RbHO in Cmc2₁ by GW (G0W0@HSE06) → computed lowest direct bandgap 6.746 eV
Sr₂MgSb₂ in Cmc2₁, [001] axis strained uniaxially by -1.6% by hybrid DFT (HSE06) → lowest optical phonon frequency at Γ (imaginary shown as negative) 60.88 cm-1
BaSr2SnC in P4/mmm by DFT-PBEsol → computed band gap 0.0 eV
AgMgAsS4 in I-4 by MACE-MPA-0 (machine-learned potential) → lowest optical phonon frequency at Γ (imaginary shown as negative) 48.02 cm-1
Hg₅SSe₃Te in Imm2 by PET-OMat-S (machine-learned potential) (remark: without LO-TO splitting) → maximum zone-center phonon frequency (no LO-TO splitting) 207 cm-1
Mg₂NbRh₄In in P4/mmm by DFT (r2SCAN) → phonon-limited basal-plane resistivity at 300 K 13.60 μΩ cm, phonon resistivity ρph parallel to c at T = 300 K 8.623 μΩ cm, electron-phonon mass enhancement parameter λ 0.123, electron mean free path λ (300 K) 23.59 nm
ordered Sn₀.₂₅Si₀.₇₅ in P-4m2, [100] axis strained uniaxially by -3% by hybrid DFT (HSE06) → computed band gap 0.4 eV
Ga3PAs2 in I-4m2, +1.2% biaxial strain in the (001) plane by vdW-DF-cx → computed lowest direct bandgap 0.538 eV
CdTlN₃O₆ in R3 by DFT-PBEsol → heat of formation -0.5 eV atom⁻¹
Ag2SbTe in P-6m2 by mBEEF → DOS near EF (about ±0.2 eV) 0.470 states/eV per atom
SrZrO₂Se in P4mm by rSCAN (remark: doubtful) → orientationally averaged effective hole mass (harmonic average) 0.984 mₑ
CsK2AsO4 in I-42m, at 2.5 GPa by hybrid DFT (HSE06) → computed band gap 5.6 eV
Mo₃Al₅ in Cmmm by DFT (LDA) → volume 15 A^3/atom
Mg3Cd3Se5Te in P3m1, -2.4% uniaxial strain along [0001] by DFT-PBEsol → energy relative to the unstrained structure 2.427 meV atom⁻¹, stress along the uniaxial loading direction (positive for tension) -1.111 GPa
YZn₃Ni₂ in Cmmm by DFT-PBEsol → θD from the mean sound velocity 368.4 K
CdIn2PbAs4 in I-42m by PET-OMAD-S (machine-learned potential) → K0 50 GPa